{"compound": "C9H14O3", "space_group": "P-1", "method": "r²SCAN+rVV10", "C11 [GPa]": 21.5, "C12 [GPa]": 10.4, "C13 [GPa]": 7.2, "C22 [GPa]": 21.1, "C23 [GPa]": 11.7, "C33 [GPa]": 22.1}
{"compound": "CaPtAl2Si", "space_group": "I4mm", "method": "r2SCAN", "C11 [GPa]": 159, "C12 [GPa]": 51.3, "C13 [GPa]": 76.4, "C33 [GPa]": 188, "C44 [GPa]": 56.5, "C66 [GPa]": 60.0}
{"compound": "ScSe5", "space_group": "Cmcm", "method": "r²SCAN+rVV10", "C11 [GPa]": 106, "C12 [GPa]": 7.0, "C13 [GPa]": 25.2, "C22 [GPa]": 35.0, "C23 [GPa]": 8.3, "C33 [GPa]": 70.6}
{"compound": "PdTeO4", "space_group": "Pbcn", "method": "r2SCAN", "C11 [GPa]": 217, "C12 [GPa]": 142, "C13 [GPa]": 130, "C22 [GPa]": 257, "C23 [GPa]": 108, "C33 [GPa]": 243}